First-principles data

N dangling-bond site backed by two Si with F added, close to the Si$_3$N$_4$/polar-GaN interfaces, 5.4 Å deep in a-Si$_3$N$_4$ on Ga-face GaN (0001), interface 1
functional: HISS
remark: one site in one model; shallow levels aren't counted; a lower structure may be missing; the passivant doesn't stay bonded at the defect; the defect moves or rebonds away from this site; a nearby site is lower; a lower state of another sort isn't counted
equilibrium charge state with E$_F$ = E$_{VBM}$ of GaN: 0.00 e
q (E$_F$ at GaN CBM): -2 e

amorphous HfSiO4, reaction Si-O + HBr → Si-Br + H-O of one molecule with one Si-O bond, lowest found in a search over such bonds
functional: rev-vdW-DF2 on r²SCAN+rVV10 geometries
remark: barely checked against measurements; a learned potential made the glass; probably about 0.2 eV too low, to judge by coupled cluster on molecules; the search is unsure in glasses with a metal; the molecule may have easier ways to react; the attacked bond doesn't fully break; a higher saddle may lie on the way
saddle-point energy (isolated molecule + pristine glass taken as zero): 0.44 eV

CH$_3$ adsorbed on the (0001) surface of Ru precovered with 1.9 chd per nm², 1.59 nm² cell, chd: 1,3-cyclohexadiene
functional: r²SCAN+rVV10//rev-vdW-DF2
remark: the same calculation in rev-vdW-DF2 missed its lab check on clean surfaces
adsorption energy E$_{ads}$ (negative = bound): -2.26 eV

adsorbate-free rutile-type TiO$_2$(110), ordered monolayer of the thiol C11H22S (R-SH → RS* + H*, R = undec-10-enyl, H* on a surface anion)
functional: BEEF-vdW on rev-vdW-DF2 geometries
remark: this kind of calculation missed its lab check; sensitive to the slab's thickness; at one density or more, not every molecule is bonded to the surface; at one density or more, protons moved, so the layer isn't quite the equation's product
grafting density giving the lowest per-molecule energy (of 2.61, 3.49 and 5.23): 2.61 molecules/nm²

Si vacancy with added H near the interface of HfO2/SiO2 on Si0.75Ge0.25(001) strained to Si, 3.1 Å beneath interface 1 in Si$_{0.75}$Ge$_{0.25}$, upper (001) Si$_{0.75}$Ge$_{0.25}$–SiO$_2$ interface
functional: r2SCAN
remark: one site in one model; a nearby site is lower; a lower state of another sort isn't counted; not checked against measurements
E$_b$(H) at constant q = -1 (vs. free H atom, E$_b$ > 0 means bound): 3.24 eV

fluorinated alpha-Al$_2$O$_3$(0001), 15.3 F/nm², ligand transfer F* + BI3 → I* + BFI2, which hands I to a top Al atom (originally bonded to 3 O and 3 F), 1.37 nm² surface cell
functional: HSE06-D3(BJ)//r²SCAN+rVV10
remark: not checked against measurements; a surface atom is also pulled from its site
E(adsorbed products) − E(separated reactants): 1.46 eV

fluorinated wurtzite ZnO(10-10), with 11.9 F per nm², ligand transfer F* + ZrCl4 → Cl* + ZrFCl3, which hands Cl to a top Zn atom (originally bonded to 4 F and 1 O), 1.34 nm² cell
functional: transition-state theory on ωB97M-V//r²SCAN+rVV10
remark: r2SCAN+rVV10 missed its lab check on barriers; a higher saddle may lie on the way; other bonds change too; the products lie above the transition state; the surface is metastable, as it has a lower form
log10(k/s⁻¹) from the adsorbed state at 150 °C: 8.8
log10(k/s⁻¹) from the adsorbed state at 250 °C: 9.7
log10(k/s⁻¹) from the adsorbed state at 350 °C: 10.3

interstitial H near the interface of amorphous HfO2 on monolayer MoS2, 0.4 Å into the monolayer MoS2 from interface 2, bonded to 1 O at charge +1, bonded to 1 S at charge -1, Fermi level at the VBM of monolayer MoS2, against H2 molecules
functional: HISS
remark: one site in one model; not checked against measurements
formation energy of the defect with charge q = +1: -2.98 eV
formation energy of the defect with charge q = 0: 1.48 eV
formation energy of the defect with charge q = -1: 3.30 eV

clean (10-10)-oriented AlN surface, C atom (bonded to O and Co, and to N of the surface) of intact adsorbed CoCp(CO)2, adsorption density 1.08 nm⁻²
functional: r²SCAN ΔSCF on r²SCAN+rVV10 geometries
remark: its lab check passed, but had no case like this; less sure, as electrons probably drifted into a level that the hole pulls down
C 1s binding energy (referenced to the vacuum level of the adsorbate-free surface, calibrated to one measured line): 292.10 eV

Si0.5Ge0.5(100)-(2×1), with one H on each dimer atom, then modified (H replaced by F: 4.9 per nm²), recoil ejection of SiF2 from the surface, kick along the outward normal to the group SiF2 as a whole, which has 2 Si-Si bonds to the surface and whose Si lies 3.01 Å below the highest atom, 1.22 nm² cell at 0 K
functional: r2SCAN
remark: not checked against measurements
E$_{removal}$ (neutral SiF$_2$ to infinite separation, unrelaxed): 3.72 eV

Mo substituting for Ir at the Σ5 (310)[001] symmetric tilt grain boundary in CsCl-type IrAl, one solute atom per 0.85 nm²
functional: PBEsol
remark: not checked against measurements
ΔW$_{sep}$ per solute atom (Rice-Wang), as-cleaved solute site, negative for embrittlement: 1.26 eV

amorphous In-Ga-Zn-O (In:Ga:Zn = 1:3:6), O atom (bonded to 1 Ga and 3 Zn; 3.89 Å from the defect) at an O vacancy with one H 2.5 Å away (charge -1; as H on metal; the missing O was bonded to 1 Ga and 2 Zn; the metals nearest to the vacant site are Zn at 1.3 Å, Ga at 1.7 Å, Ga at 2.8 Å, Zn at 2.9 Å and Zn at 3.4 Å)
functional: r2SCAN
remark: not checked against measurements; a learned potential made the glass; metals trap two of the electrons, and in HSE06 such forms are almost never as stable as charge +1; without the cell's charged background, about 0.2 eV higher per unit of positive charge; with the core hole its sign may differ
O 1s BE shift (initial state only) vs. mean O BE of the defect-free film: -0.35 eV
initial-state ΔBE(O 1s) vs. the same atom without the defect: -0.46 eV

vacancy on a W site near the hexagonal BN/monolayer WSe$_2$ interface, 3.2 Å from interface 2 on the monolayer WSe$_2$ side, 6-fold Se-coordinated site
functional: HSE06+D3(BJ)
remark: one site in one model
total spin magnetic moment (q = 0): 0.00 Bohr magnetons
d$_{min}$(Se–Se) across the vacancy, q = 0: 3.23 angstrom

MoSi2 (I4/mmm), free-standing 0.59 nm thick (101) film, 6 atomic layers, both faces Si-terminated and cut 0.99 Å above the next Mo layer, with 7.4 N atoms/nm² adsorbed in an ordered layer on the top face
functional: RPBE on rescaled r²SCAN geometries
remark: this method missed its lab check on elements' work functions; partly reconstructed from the ideal cut
work function Φ averaged over both faces: 4.69 eV

amorphous In-Ga-Zn-O (In:Ga:Zn = 2:1:1), In atom (neighbours O at 2.09, 2.13, 2.15, 2.19 and 2.22 Å; H at 1.83 Å; nearest metal Zn at 2.85 Å; 1.83 Å from the defect) at interstitial H (charge -1; as H on metal; nearest metals In at 1.8 Å, In at 1.9 Å, Zn at 2.7 Å, Zn at 3.0 Å and In at 3.2 Å)
functional: r2SCAN
remark: such values missed their lab check, which had only other elements; a learned potential made the glass; usually not the lowest form at this charge
C_Q(¹¹⁵In): 182 MHz
asymmetry parameter η of the electric field gradient tensor: 0.30

the reaction Si3H8* + Cl* → SiH3SiH2SiH2* + HCl* on Si-terminated MnP-type RhSi(011) (axes b < a < c) precovered with 7.6 Cl per nm², 1.58 nm² cell
functional: harmonic transition-state theory on r²SCAN+rVV10//rev-vdW-DF2
remark: the same calculation in rev-vdW-DF2 missed its lab check on clean surfaces' barriers; an adsorbed state may be short-lived; the layer rearranges into a higher form than its reference, and a lower one may exist; may be too fast, as any rise to the separated fragments isn't counted
log10 of the site-normalized forward rate constant in s⁻¹ at unit coverages, 200 °C: 0.5
log10 of the site-normalized forward rate constant in s⁻¹ at unit coverages, 300 °C: 2.2
log10 of the site-normalized forward rate constant in s⁻¹ at unit coverages, 400 °C: 3.5